DFT results

amorphous SiO2 surface with an OH density of 4.1 nm⁻², etch step (*O)3Si(OH) + HF(g) + NH3(g) → (*O)3SiF + H2O(g) + NH3(g) (HF replacing OH, with NH3 as the proton's relay), four-coordinate silicon site, initial bond distances to oxygen 1.60, 1.63, 1.64 and 1.64 Å, 1.45 nm² cell by HSE06-D3(BJ)//r2SCAN+rVV10 (remark: not checked against measurements; one patch of a glass that a learned potential made; one site of one small amorphous model; the surface is metastable, as it has a lower form) -> coadsorption energy of the two molecules before reaction (negative = bound) -1.76 eV, energy of reaction between the separated reactants and the separated products -0.22 eV, reaction energy before product desorption, relative to the separated reactants -1.01 eV, total desorption energy of both gaseous products 0.79 eV
Si(111) with every top Si atom bearing a single F, etch step (*Si)3SiF + H2O(g) + H2O(g) → (*Si)3Si(OH) + HF(g) + H2O(g) (H2O replacing F, with a second H2O as the proton's relay), 1.15 nm² surface cell by HSE06-D3(BJ)//r2SCAN+rVV10 (remark: not checked against measurements) -> coadsorption energy of the two molecules before reaction (negative = bound) -0.68 eV, energy of reaction between the separated reactants and the separated products 0.23 eV, reaction energy before product desorption, relative to the separated reactants -0.50 eV, total desorption energy of both gaseous products 0.73 eV
OH/NH-terminated β-Si3N4(0001) (6.0 OH/nm², 6.0 NH/nm²), etch step (*N)2(*NH)SiF + HF(g) + HF(g) → (*N)2SiF2···*NH2 + HF(g) (HF adding across the Si-N back bond (to *NH), with a second HF as the proton's relay), 1.50 nm² surface cell by HSE06-D3(BJ)//r2SCAN+rVV10 (remark: not checked against measurements; the surface is metastable, as it has a lower form) -> coadsorption energy E_coads of both reactant molecules (negative = bound) -1.00 eV, net energy change from isolated reactants to isolated products 0.35 eV, energy of the adsorbed products relative to the separated reactants -0.25 eV, energy required to desorb the volatile reaction product 0.60 eV